wurtzite AlN, substitutional Ag on the Al site (Ag<sub>Al</sub>), q = +1, S = 3/2, n<sub>def</sub> = 1×10²⁰ cm⁻³, without phonon–carrier scattering, orientational average
functional: HSE06 (partly with r2SCAN force constants) + T-matrix and Boltzmann transport
remark: the same calculation in r2SCAN missed its lab check on dopants that give free carriers; the defect's scattering is probably a little low; leaves out scattering by the defect's spin or reorientation; from a small supercell, whose images affect the defect strongly
lattice thermal conductivity κ<sub>L</sub> at 200 K: 159 W/mK
lattice thermal conductivity κ<sub>L</sub> at 400 K: 97.6 W/mK
lattice thermal conductivity κ<sub>L</sub> at 600 K: 72.2 W/mK

monoclinic ZrO<sub>2</sub>, Sc-Mg pair (Sc<sub>Zr</sub>–Mg<sub>Zr</sub>), most stable geometry for each charge state
functional: r2SCAN
remark: the pair may not be bound; not checked against measurements
minimum principal component of the elastic dipole tensor, charge state -3, Fermi level at the valence band maximum (positive for expansion): -3.7 eV
elastic dipole tensor, middle principal component, q = -3, E<sub>F</sub> at VBM, positive if the defect expands the lattice: -1.2 eV
P<sub>1</sub> in the -3 charge state for E<sub>F</sub> = E<sub>v</sub> (elastic dipole principal values ordered P<sub>1</sub> ≥ P<sub>2</sub> ≥ P<sub>3</sub>, positive for dilatation of the crystal): 10.7 eV

amorphous In-Ga oxide (In:Ga = 3:1), O atom (bonded to 4 In; 3.89 Å from the defect) at an O vacancy holding two H (charge +2; as one H on metal and a hydroxyl; the missing O was bonded to 2 In and 2 Ga; nearest metals Ga at 1.8 Å, In at 2.4 Å, Ga at 2.4 Å, In at 2.4 Å and Ga at 3.4 Å)
functional: LAK on r2SCAN geometries
remark: such values missed their lab check; a learned potential made the glass
¹⁷O quadrupole coupling C_Q (eQV_zz/h): -1.80 MHz

Ti<sub>2</sub>AlC in P6<sub>3</sub>/mmc, no. 194, substitutional Cd on the Al site (Cd<sub>Al</sub>)
functional: RPBE on r2SCAN geometries
remark: not checked against measurements
dissolution energy of Cd with elemental bulk Cd and Al as reference states: 0.93 eV

wurtzite GaN in P63mc, In on Ga's site next to interstitial Be, charge +2, atom: N with 1 Be at 1.63 Å, 3 Ga at 2.02 to 2.03 Å and 1 In at 2.21 Å, 1.6 Å from the defect
functional: PBEsol ΔSCF on r2SCAN geometries
remark: such values missed their lab check
E<sub>B</sub>(N 1s) − E<sub>B</sub>(N 1s, perfect crystal): 1.20 eV

reaction Al(Me-amd)Cl* → Al(Me-amd)* + Cl* on Al-terminated Ni2Al3(10-11), Me-amd: N,N'-dimethylacetamidinate
functional: r2SCAN+rVV10//rev-vdW-DF2
remark: this method puts whole depositions too far uphill
ΔE of reaction with adsorbates at infinite separation: 0.23 eV

MgO in Fm-3m, Re on Mg's site, net spin 2 μB at charge +3 and 3 μB at charge +2
functional: r2SCAN
remark: such values missed their lab check
PL FWHM (0 K, electron capture, initial charge +3): 0.73 eV

Ga vacancy decorated with 2 H atoms near the Al<sub>2</sub>O<sub>3</sub>/GaN(0001) interface, 0.8 Å deep in GaN, interface 1, Ga-face (0001) GaN/Al<sub>2</sub>O<sub>3</sub>
functional: HISS
remark: one site in one model; includes a wider rearrangement of the stack; not checked against measurements
binding energy relative to 2 free H atoms (positive if bound), Fermi level at the CBM of GaN: 6.57 eV

gaseous GaMe(dmae), name: (2-dimethylaminoethoxo)(methyl)gallium
functional: G0W0@ωB97X-D3(BJ)//ωB97X-D3(BJ)
remark: not checked against measurements
electron binding energy of occupied level 25, numbered downward from the highest with degenerate levels taken together: 23.8 eV
electron binding energy of occupied level 26, numbered downward from the highest with degenerate levels taken together: 24.0 eV
electron binding energy of occupied level 27, numbered downward from the highest with degenerate levels taken together: 24.7 eV
electron binding energy of occupied level 28, numbered downward from the highest with degenerate levels taken together: 24.7 eV
electron binding energy of occupied level 29, numbered downward from the highest with degenerate levels taken together: 29.1 eV
electron binding energy of occupied level 30, numbered downward from the highest with degenerate levels taken together: 29.9 eV

Mo(110), with half a layer of O in threefold hollows (2×1), band of the antisymmetric Mo-N stretch of NH bonded to two Mo and N (mixed with the skeletal bend at NH bonded to two Mo and N; one mode per cell) at the reacting site after the step N2H4 → NHNH2* + H* (N2H4 dissociates at a bond to H), 1.1 nm² cell
functional: PBEsol
remark: the product may have lower forms
bond length averaged over the stretching bonds: 2.130 Å

Janus MoSSe homobilayer with atomic sequence S-Mo-Se-Se-Mo-S and stacking sequence AbA BcB from bottom to top, 1 GPa out-of-plane compression, bottom-to-top site notation, anions capitalized
functional: HSE06 on r2SCAN+rVV10 geometries
remark: not checked against measurements
VBM at Γ relative to the vacuum level above: -6.260 eV
layer 1 contribution to the VBM (layers counted from the bottom): 45 %
layer 2 contribution to the VBM (layers counted from the bottom): 55 %
K-valley conduction band edge E<sub>c</sub> relative to the vacuum level on the upper side: -4.467 eV
layer 1 character of the conduction-band minimum (bottom layer = 1): 100 %
layer 2 character of the conduction-band minimum (bottom layer = 1): 0.00 %

amorphous In-Ga-Zn oxide (In:Ga:Zn = 10:1:1), In atom (neighbours O at 2.05, 2.06, 2.11, 2.15 and 2.30 Å; nearest metal In at 3.30 Å; 3.4 Å from the defect) at interstitial H (charge +1; as a hydroxyl; nearest metals Ga at 2.4 Å, In at 2.6 Å, In at 2.8 Å, In at 2.9 Å and Zn at 3.2 Å)
functional: r2SCAN
remark: such values missed their lab check, which had only other elements; a learned potential made the glass; includes a lasting rearrangement of the glass; the sign means little, as η is near 1
QCC C_Q for In-115: 244 MHz
η<sub>Q</sub>: 0.99